A 2D sheet of brucite-type H2ZnO2 (N = 2 layers) was studied in r2SCAN+D3(BJ)-ATM, where its E_vac − E_VBM equals 4.01 eV.